Calculated properties

Ba2GdAlSe5 (space group #2)
functional: r2SCAN+rVV10
principal EFG component V_zz at the Gd site: 4.85 ×10²¹ V/m²
EFG asymmetry parameter η at the Gd site: 0.69
magnitude of the Gd quadrupole coupling constant: 149 MHz
highest zero-field quadrupole resonance frequency of the Gd nuclei: 80.0 MHz
principal EFG component V_zz at the Al site: 1.28 ×10²¹ V/m²
EFG asymmetry parameter η at the Al site: 0.97

La2CuGa3 (space group #25)
functional: r²SCAN
imaginary part of the interband dielectric function at 0.5 eV: 62
imaginary part of the interband dielectric function at 0.75 eV: 52
imaginary part of the interband dielectric function at 1 eV: 33
imaginary part of the interband dielectric function at 1.25 eV: 19
imaginary part of the interband dielectric function at 1.5 eV: 12
imaginary part of the interband dielectric function at 2 eV: 12

AgMgInF6 (space group #102)
functional: r²SCAN
density-of-states mass of conduction electrons: 0.52 m_e
effective DOS N_c (T = 300 K): 9.5e+18 cm⁻³
energy separation to the next conduction band: 1.49 eV
effective mass of holes: 4.5 m_e
hole density-of-states effective mass: 20 m_e
300 K effective density of valence-band states N_V: 2.3e+21 cm⁻³

Pb2US4I (space group #12)
functional: r2SCAN+rVV10
CBM effective mass: 10.00 m_e

C12H10Br2Te (space group I41)
functional: r2SCAN+rVV10
4p orbital population per Br atom (occupied states): 5.4
centre of gravity of the occupied Br 4p states with respect to the top of the valence band: -1.08 eV

BaSr5O6 (space group #12)
functional: HSE
calculated electronic band gap: 4.44 eV

Cs2PoO3 (space group P321)
functional: r2SCAN+rVV10 shifted to the HSE06 gap
photon energy hν at the 1 per micron onset of direct absorption: 4.64 eV
calculated optical absorption onset relative to E_g: 0.22 eV
photon energy hν at the 10 per micron onset of direct absorption: 4.74 eV
direct optical absorption coefficient α at λ = 589 nm: 0.00 per μm
ideal PCE at 0.5 μm absorber thickness (direct transitions only): 0.0 %

L21 Co2VSn
functional: r²SCAN
magnetization: 0.66 T
spin polarization at E_F: 100 %
lab value: saturation moment per atom 0.302 μB (L2_1 Heusler)

YNbCo2Sb2 (space group Pmn21)
functional: r²SCAN
density-of-states mass of conduction electrons: 2.7 m_e
effective DOS N_c (T = 300 K): 1.1e+20 cm⁻³
energy separation to the next conduction band: 0.00 eV
effective mass of holes: 2.4 m_e
hole density-of-states effective mass: 4.6 m_e
300 K effective density of valence-band states N_V: 2.4e+20 cm⁻³

La8Zn (space group #139)
functional: r²SCAN
formation enthalpy: 0.00 eV per atom

La2AlGe2 (space group #15)
functional: r²SCAN
shear modulus G: 43.7 GPa
Young's modulus of elasticity: 109 GPa
Poisson ratio (ν): 0.24
ρ: 6.08 g/cm3
bulk modulus B: 70.0 GPa
universal anisotropy index (5G_V/G_R + K_V/K_R − 6): 0.15

Mg2Ag12Ga7 (space group #147)
functional: r²SCAN
Bader partial charge averaged over Mg sites: 1.56 e
Bader partial charge averaged over Ag sites: -0.24 e
Bader partial charge averaged over Ga sites: -0.03 e

SrZn2Ga3 (space group #191)
functional: r²SCAN
magnitude of the Zn quadrupole coupling constant: 10.5 MHz
highest zero-field quadrupole resonance frequency of the Zn nuclei: 3.16 MHz
principal EFG component V_zz at the Ga site: 2.69 ×10²¹ V/m²
EFG asymmetry parameter η at the Ga site: 0.90
magnitude of the Ga quadrupole coupling constant: 11.1 MHz
highest zero-field quadrupole resonance frequency of the Ga nuclei: 6.25 MHz

Pt2CuZn (space group Fm-3m)
functional: r²SCAN
density of states at the Fermi energy including spin-orbit interaction: 0.17 per eV per atom
SOC-corrected cohesive energy: 4.30 eV per atom

Zr5Pb3Te (space group #193)
functional: r²SCAN
lightness (L*): 72
a* (CIELAB colour): 3
b*: -3
C*_ab: 4

Ba2(O2)F2 (space group #12)
functional: r²SCAN
B/G ratio: 2.25
longitudinal sound velocity v_L: 4.51 km/s
transverse acoustic velocity: 2.38 km/s
mean sound speed: 2.66 km/s
Debye temperature: 302 K
theoretical minimum κ_L: 0.75 W m⁻¹ K⁻¹

RbAsSe3 (space group P21)
functional: r2SCAN + SOC
SOC-induced valence-band spin splitting: 99 meV
spin splitting of the conduction band: 53 meV

Y2Cu4InGe3 (space group #115)
functional: r²SCAN
imaginary part of the interband dielectric function at 0.5 eV: 44
imaginary part of the interband dielectric function at 0.75 eV: 40
imaginary part of the interband dielectric function at 1 eV: 24
imaginary part of the interband dielectric function at 1.25 eV: 17
imaginary part of the interband dielectric function at 1.5 eV: 15
imaginary part of the interband dielectric function at 2 eV: 19

Pd5PtAu2 (space group #55)
functional: HSE
calculated electronic band gap: 0.00 eV

Cs7NbIn3As5 (space group P-1)
functional: r2SCAN+rVV10
CBM effective mass: 2.00 m_e

BaBe2(PO4)2 (space group P-3m1)
functional: HSE
calculated smallest direct band-gap energy E_g,dir: 6.85 eV
calculated E_g (with SOC): 6.85 eV

Ti2FeNi (space group P4/mmm)
functional: r²SCAN
imaginary part of the interband dielectric function at 0.5 eV: 32
imaginary part of the interband dielectric function at 0.75 eV: 24
imaginary part of the interband dielectric function at 1 eV: 24
imaginary part of the interband dielectric function at 1.25 eV: 25
imaginary part of the interband dielectric function at 1.5 eV: 21
imaginary part of the interband dielectric function at 2 eV: 19

Ba4YU3O12 (space group C2/m)
functional: r2SCAN+U
density-of-states mass of conduction electrons: 4.0 m_e
effective DOS N_c (T = 300 K): 2e+20 cm⁻³
separation between the lowest conduction band and the next one of the same spin: 0.00 eV
energy of the opposite-spin conduction band minimum above the CBM: 0.26 eV
effective mass of holes: 10 m_e
hole density-of-states effective mass: 6.3 m_e

Y2AuSi (space group #38)
functional: r²SCAN
stiffness matrix element C44: 42.4 GPa
stiffness matrix element C55: 61.0 GPa
stiffness matrix element C66: 70.9 GPa